Sc3SiC (space group Pm-3m) was studied in MS-B86bl, where its ΔH_f equals -0.69 eV atom⁻¹. SrLaNi2N2 (space group P-4m2) was studied in LDA, where its magnetic moment equals 0.00 μB/atom. Within rVV10, ZrPtS2Se2 (space group P3m1) (on the lattice of TiPtS2Se2) (remark: without LO-TO splitting) is found to have a highest optical phonon frequency at Γ of 328 cm-1. Within LDA, Hf2TiPt9 (space group P-3m1) is found to have a density of states within about 0.4 eV of the Fermi energy of 0.489 states/eV per atom. Ca2Cd3Se4Te (space group Cm) (+1.5% uniaxial strain along [100]) was studied in HSE06, where its atomic volume equals 25.7 A^3/atom. Within r²SCAN, B19 TiAu martensite (+0.5% (001) biaxial strain) is found to have a lowest optical phonon frequency at Γ (imaginary shown as negative) of 71.89 cm-1. Ruddlesden-Popper Sr3Fe2O6 (space group I4/mmm) was studied in r²SCAN (remark: not the ground state; without LO-TO splitting), where its highest optical phonon frequency at Γ equals 618 cm-1. Within HSE06, SrLaPd6Au4 (space group Immm) is found to have a ΔH_f of -0.64 eV atom⁻¹. Within r²SCAN, CaZrHf2O7 (space group C2) is found to have a calculated electronic band gap of 5.13 eV. Within r²SCAN, BaSr2CaZn (space group P4/mmm) is found to have a density ρ of 2.896 g/cm^3, a mean distance to the closest neighbouring atom of 3.339 Å, a lattice constant a of 6.307 Å, a length of lattice vector c of 6.026 Å and an average Zn-site bond length (6 nearest neighbors) of 3.107 Å. Ca2PtGaN (space group P4/mmm) was studied in PET-OMat-S (machine-learned potential), where its bulk elastic modulus equals 60 GPa. ordered Sc0.5Ga0.5N (space group R-3m) was studied in PBEsol (remark: without LO-TO splitting), where its highest optical phonon frequency at Γ equals 660 cm-1. CsLuSeTe (space group R3m) was studied in PET-MAD-S 1.6 (machine-learned potential), where its G_Hill equals 20.89 GPa, its polycrystalline Young's modulus (Hill) equals 52.32 GPa, its stiffness matrix element C11 equals 62.13 GPa, its stiffness matrix element C12 equals 18.95 GPa, its stiffness matrix element C13 equals 21.45 GPa and its stiffness matrix element C33 equals 69.78 GPa. Within HSE06, Sr3STe2 (space group I4/mmm) is found to have an electron effective mass m* of 0.35 m_e. Within PET-OMat-S (machine-learned potential), Co2AuSn2 (space group P3m1) (P = 3 GPa) is found to have a lowest optical phonon frequency at Γ (imaginary shown as negative) of 85.69 cm-1. Hf2TiO6 (space group P-3m1) was studied in vdW-DF-cx, where its atomic volume equals 13.2 A^3/atom. L12 Fe3Pt (space group Pm-3m) (+2.4% biaxial strain in the (110) plane) was studied in r2SCAN+rVV10, where its magnetic moment equals 2.33 μB/atom. Experimentally, unstrained Fe3Pt (Cu3Au (L1_2) type, ordered, Pm-3m) has a saturation moment per atom of 2.2 μB (extrapolated to 0 K, magnetization). Within WC, ZrTiIr6 (space group P4/mmm) is found to have a calculated electronic band gap of 0.00 eV. Within r²SCAN, Rb2YGaBr6 (space group R-3) is found to have a ΔH_f of -1.90 eV atom⁻¹. Sr2Ru4Ge2AsP (space group Amm2) was studied in r2SCAN+SOC, where its ΔH_f equals -0.74 eV atom⁻¹. Within PBEsol, MgB2SiO6 (space group R-3) (remark: doubtful) is found to have a hole effective mass m_h* harmonically averaged over directions of 1.379 m_e. Cd5MgS4Se2 (space group P-3m1) was studied in HSE06, where its ΔH_f equals -0.78 eV atom⁻¹. Within PBEsol, ScZrRhCu (space group F-43m) (P = 12 GPa) (remark: without LO-TO splitting) is found to have a highest optical phonon frequency at Γ of 258 cm-1. Within MACE-MPA-0 (machine-learned potential), RuNi4 (space group R-3m) is found to have an atomic volume of 11.7 A^3/atom.